DFT results

the reaction RhCp(CO)2* → RhCp(CO)* + CO* on Rh(211) precovered with 11.2 H per nm², 1.78 nm² cell / harmonic transition-state theory on r²SCAN+rVV10//rev-vdW-DF2 (remark: the same calculation in rev-vdW-DF2 missed its lab check on clean surfaces' barriers; an adsorbate's ring lies on the surface, and has nearly left its metal; the slab's lower magnetic state isn't used; may be too fast, as any rise to the separated fragments isn't counted) / log10 of the forward rate constant in s⁻¹ at 200 °C 11.7 / log10 of the forward rate constant in s⁻¹ at 300 °C 12.0 / log10 of the forward rate constant in s⁻¹ at 400 °C 12.2
reactant complex of the gas-phase insertion Ni(tmeda)Cl2 + SiCl2 → Ni(SiCl3)(tmeda)Cl, triplet; tmeda: tetramethylethylenediamine / ωB97X-D3(BJ) / entropy minus the summed entropies of the isolated reactants, all at 1 bar and 298 K -192.1 J/(mol K) / nitrogen–silicon interatomic distance for the additional bond joining the reactants 1.97 Å / bond order (Mayer) of the additional N···Si bonding interaction between the reactants 0.68 / q_Hirshfeld (first reactant fragment) 0.00 e / spin density summed over the first reactant's atoms 1.86
AlH₂(N(CH₃)₂) on RuAl(110) terminated by both Al and Ru / optB88-vdW//rev-vdW-DF2 (remark: the same calculation in rev-vdW-DF2 missed its lab check on binding energies) / adsorption free energy in the harmonic approximation at 200 °C and 10 Pa -2.43 eV / adsorption free energy in the harmonic approximation at 300 °C and 10 Pa -2.19 eV / adsorption free energy in the harmonic approximation at 400 °C and 10 Pa -1.95 eV
Al₂O₃ film on the As-terminated In₀.₅Ga₀.₅As(001) substrate, Ga atom (bonded to 1 O at 1.82 Å and 3 As at 2.50 to 2.61 Å; bonded to the added O; 2.5 Å into the In0.5Ga0.5As from the interface) at an As dangling bond (backed by one As, one Ga and one In) with O in place of the As (charge -2; 1.6 Å into the In0.5Ga0.5As from the interface) in a stack / HSE06 ΔSCF (remark: atoms' shifts narrowly missed their lab check; one small model of the interface; the alloy is an ordered stand-in; includes a wider rearrangement of the stack) / Ga 2p core-level shift relative to the mean binding energy inside defect-free In₀.₅Ga₀.₅As -0.76 eV
ZrB₂ (space group P6/mmm), interstitial Au diffusion / RPBE on r²SCAN geometries (remark: not checked against measurements; may not be converged with the cell's size; a lower path may be missing) / formation energy of the highest transition state for Au migration, referenced to bulk Au 13.36 eV
amorphous In-Ga oxide (In:Ga = 2:1), In atom (bonded to 5 O; 3.51 Å from the defect) at interstitial H (charge -1; as H on metal; nearest metals Ga at 1.5 Å, In at 2.5 Å, Ga at 2.6 Å, Ga at 3.1 Å and In at 3.4 Å) / HSE06 on r²SCAN geometries (remark: such values missed their lab check, which had only other elements; a learned potential made the glass; usually not the lowest form at this charge; includes a lasting rearrangement of the glass) / quadrupole coupling constant C_Q of ¹¹⁵In 309 MHz
theta-Al₂O₃, substitutional Mg impurity at the Al site neighboring a H interstitial, charge -1, spin 1/2, on the Al site with 6 O at a mean 1.93 Å, about C1 symmetry, nucleus: O with 3 Al at 1.78 to 1.87 Å, 2.25 Å from the atom with the most spin / hybrid DFT (HSE06) (remark: this charge is never the stable one) / ¹⁷O isotropic hyperfine coupling constant -41.5 MHz / axial component of the ¹⁷O hyperfine tensor, (A∥ − A_iso)/2 -6.63 MHz / ¹⁷O C_Q 3.00 MHz / asymmetry parameter η 0.13 / ∫(ρ↑ − ρ↓) dV over the atom's Voronoi cell 0.038 electrons / s-orbital spin population in the atom's PAW sphere 0.005 electrons
magnesium at the Σ13 (431) symmetric tilt boundary about the [-111] axis in fcc copper, substitutional solute on the Cu site, 1.02 atoms nm⁻² / LAK + Landauer transport (remark: the same calculation in r2SCAN missed its lab check on pure metals' clean boundaries; may not be converged) / change in specific resistance relative to the clean grain boundary -0.004 fΩ m² / RA product 0.142 fΩ m² / average probability of electron reflection 14.1 % / Landauer–Büttiker conductance per unit area 0.9912 ×10¹⁵ S/m²